Calculated properties

rock-salt HgSe (Fm3̄m, #225), initially I4/mmm by optB88-vdW -> E_form -0.07 eV/atom; vs experimental value: HgSe (sphalerite, F-43m): formation enthalpy -58.6 kJ/mol
Gd₂MoO₆ (I4̄2m, #121) by DFT-r2SCAN (remark: doubtful: it includes the strain energy of another functional's geometry) -> E_form -3.11 eV/atom